At the LDA level, an AbbA CbA HfSSe/GaSe bilayer, HfSSe on top with its S plane facing GaSe, then Hf, then Se (stacking notation starts at the bottom, capitals mark anions, common in-plane lattice imposed on the layers) (remark: not checked against measurements) shows a ΔE_stack w.r.t. AbbA BaC of -17.44 meV per unit cell, a van der Waals gap (distance between facing atomic planes) of 2.931 Å, a ΔV (top vacuum − bottom vacuum) of -88.7 mV, a frequency of the shearing vibration between rigid layers of 15.3 cm⁻¹ and an interlayer breathing frequency ωLB in the rigid-layer model of 28.6 cm⁻¹.

According to rev-vdW-DF2, a bilayer of ZrSSe (Se-Zr-S from the bottom) on GaSe in AbbA AcB stacking (sites lettered from the bottom, anions in capitals, strained to a common lattice) (remark: not checked against measurements; sensitive to the choice of valence shells) has a ΔE_stack w.r.t. AbbA BaC of 61.06 meV per unit cell and a van der Waals gap (distance between facing atomic planes) of 3.721 Å.

At the optB86b-vdW level, an antiparallel bilayer of CdI2-type ZnBr2 on GaSe in AbbA CbA stacking (stacking notation starts at the bottom, capitals mark anions, common in-plane lattice imposed on the layers) (remark: not checked against measurements; sensitive to the choice of valence shells) shows a ΔE_stack w.r.t. AbbA BaC of -1.58 meV per unit cell and a van der Waals gap (distance between facing atomic planes) of 3.240 Å.

At the HSE06-D3(BJ) on r2SCAN+rVV10 geometries level, a bilayer of PtSSe (S-Pt-Se from the bottom) on GaS in AbbA CbA stacking (sites lettered from the bottom, anions in capitals, strained to a common lattice) (remark: not checked against measurements; sensitive to the layer spacing, which this method didn't relax) shows a ΔE_stack w.r.t. AbbA BaC of -17.93 meV per unit cell.